First-principles data

Al1 Cu1 Pd1 Zn1 [P4mm] by MACE-MPA-0 (machine-learned potential) => incompressibility 122 GPa
Co5 Cu2 [R3̄m] by MEAM (force field) => incompressibility 194 GPa
Ge1 Ir1 Ta1 [P4̄3m] by MACE-MPA-0 (machine-learned potential) => incompressibility 168 GPa
Mo3 Pt8 W1 [C2/m] by EAM (force field) => incompressibility 207 GPa
Fe5 Ir7 [Cmmm] by PET-OMat-S (machine-learned potential) (remark: not the ground state) => incompressibility 216 GPa
As1 Na2 Rb1 [Pmmn] by DFT (r2SCAN) => incompressibility 16 GPa
Hf3TiAu4 [Fmm2] by DFT (r2SCAN) => incompressibility 152 GPa
Se8 Si3 Sn1 [C2] by DFT (r2SCAN) => incompressibility 21 GPa
Ag4 Cu3 Pt1 [Pmmm] by DFT (PBEsol) => incompressibility 150 GPa
Cu3 Ni7 [C2/m] by EAM (force field) => incompressibility 165 GPa
Ag4 Au1 Mg2 Pd5 [Cm] by SevenNet-l3i5 (machine-learned potential) => incompressibility 110 GPa
IrNiCu2 [P4mm] by DFT (PBEsol) => incompressibility 222 GPa
Fe2Co3Pd2 [C2/m] by PET-OMat-S (machine-learned potential) => incompressibility 153 GPa
Zn2ZrGe2 [Cmcm] by PET-OMAD-S (machine-learned potential) => incompressibility 108 GPa
As1 Fe2 N1 Sr1 [Cmcm] by DFT (PBEsol) => incompressibility 147 GPa
Al1 In3 O4 [Amm2] by SG4 => incompressibility 95 GPa
Cu4 Hf1 In4 Pd4 Zr3 [P4̄3m] by PET-MAD-S 1.6 (machine-learned potential) => incompressibility 129 GPa
Bi1 Br6 Hg1 Rb1 [P312] by MACE-MPA-0+D3(BJ) (machine-learned potential) => incompressibility 14 GPa
Ag3 Cs4 Li1 Te8 Ti2 [C2] by PET-MAD-S 1.6 (machine-learned potential) => incompressibility 18 GPa
Co3 Mn4 Ni1 [I4/mmm] by PET-OMat-S (machine-learned potential) => incompressibility 168 GPa
Ti7Co6 [R-3m] by DFT (PBEsol) => incompressibility 184 GPa
Au1 Bi4 Pd2 [R3̄m] by MACE-MPA-0 (machine-learned potential) => incompressibility 61 GPa
CoAg2Ni6Cu6 [Fmm2] by EAM (force field) => incompressibility 125 GPa
N1 Si1 Zr3 [Cmcm] by PET-MAD-S 1.6 (machine-learned potential) => incompressibility 140 GPa
Ag3 Sc2 [I4/mmm] by DFT (r2SCAN) => incompressibility 93 GPa
As2 Be1 Si1 [Pmn2₁] by SevenNet-0 (machine-learned potential) => incompressibility 65 GPa
As1 B5 Bi2 P2 [P1] by hybrid DFT (HSE06) => incompressibility 130 GPa
Co2 Cu3 Pt2 [R3m] by EAM (force field) => incompressibility 162 GPa
Ba1 In1 Mg1 Pt2 [I4̄m2] by HISS => incompressibility 76 GPa
tribarium silicate [P4̄3m] by PBEsol+D4 => incompressibility 85 GPa
SnPbTi2O6 [I4mm] by WC => incompressibility 85 GPa
Au1 Cu2 La1 [Cmcm] by hybrid DFT (HSE06) => incompressibility 73 GPa